DFT results

According to r²SCAN with spin–orbit coupling, trigonal Rb3Ca2PbF9 (rubidium calcium lead fluoride) (P-3m1, no. 164) has a valence spin splitting of 0.00 meV, a valence spin splitting coefficient α of 0.00 eV Å, a conduction spin splitting of 0.00 meV and a conduction spin splitting coefficient α of 0.00 eV Å.
At the r²SCAN+rVV10 level, Cd2SnSiAs4 (I-42m) shows a field gradient Vzz (As) of -18.8 ×10²¹ V/m², a field gradient's asymmetry (As) of 0.73, a quadrupole coupling size (As) of 142 MHz and a highest NQR line (As) of 76.8 MHz.
At the HSE06 level, trigonal Ba3SrTe2O9 (P-3m1, no. 164) shows a computed band gap of 0.00 eV.
According to r²SCAN, tetragonal Ca2MgPt3Ge4 (calcium magnesium platinum germanide) (P-4m2, no. 115) has a states at Fermi level with spin-orbit coupling of 0.44 per eV per atom.
According to r²SCAN+rVV10, (NH4)4P2O7 (C2/c) has a field gradient Vzz (P) of 6.17 ×10²¹ V/m² and a field gradient's asymmetry (P) of 0.03.
At the r²SCAN+rVV10 level, monoclinic NaIn5I6 (sodium indium iodide) (C2/m, no. 12) shows a mean Bader basin volume (Na) of 10.5 Å³, a mean Bader basin volume (In) of 32.2 Å³ and a mean Bader basin volume (I) of 50.4 Å³.
According to r²SCAN, LaRhPtIn (P-3m1) has an electrons per atom (filled shells, La 5d) of 2.1, a band centre from the Fermi level (filled shells, La 5d) of -2.57 eV, an electrons per atom (filled shells, La 4f) of 0.2, a band centre from the Fermi level (filled shells, La 4f) of -1.92 eV, an electrons per atom (filled shells, Rh 4d) of 8.4 and a band centre from the Fermi level (filled shells, Rh 4d) of -1.88 eV.
According to r²SCAN+rVV10, tetragonal RbNa2AsS4 (I-42m, no. 121) has a volume of 26.3 Å³ per atom.
At the r²SCAN shifted to the HSE06 gap with spin–orbit coupling level, monoclinic RbK2TlI4 (rubidium potassium thallium iodide) (P2/m, no. 10) shows an onset of direct absorption at 1 per μm of 3.86 eV, a computed onset above band gap of 0.02 eV, an onset of direct absorption at 10 per μm of 4.08 eV, a direct absorption at 589 nm of 0.00 per μm and an efficiency of an ideal solar cell 0.5 μm thick by direct absorption of 0.1 %.
At the r²SCAN+rVV10 level, rhombohedral Ba3Y3MgSe8 (barium yttrium magnesium selenide) (R-3m, no. 166) shows a states at the Fermi level per eV per atom of its element (Ba 5d) of 0.46, a states at the Fermi level per eV per atom of its element (Y 4d) of 0.49 and a states at the Fermi level per eV per atom of its element (Se 4p) of 0.021.
According to r²SCAN, orthorhombic CaAg3 intermetallic (Pmmn, no. 59) has an interband ε2 (3 eV) of 2.2 and an interband ε2 (5 eV) of 4.7.
According to r²SCAN+rVV10, triclinic C38H30CuN4O4 (P-1, no. 2) has a hole mass (at 2° from [110]) of 8.4 m_e.
According to r²SCAN+rVV10, C14H14F2N2NiO10S2 (P-1) has a mean Bader basin volume (N) of 13.0 Å³, a mean Bader basin volume (H) of 3.6 Å³, a mean Bader basin volume (Ni) of 8.9 Å³, a mean Bader basin volume (C) of 9.7 Å³, a mean Bader basin volume (O) of 16.4 Å³ and a mean Bader basin volume (S) of 5.7 Å³.
At the r²SCAN level, VIr (Cmcm) shows a states at the Fermi level per eV per atom of its element (V 3d) of 0.50 and a states at the Fermi level per eV per atom of its element (Ir 5d) of 0.15.
At the r²SCAN level, monoclinic Ca6AgIn3 intermetallic (P21/m, no. 11) shows a field gradient Vzz (Ag) of 4.16 ×10²¹ V/m² and a field gradient's asymmetry (Ag) of 0.36.
According to r²SCAN, hexagonal TiRhAs (titanium rhodium arsenide) (P-62m, no. 189) has a nearest neighbours (Rh–As) of 2.43 Å and a nearest neighbours (Ti–As) of 2.66 Å.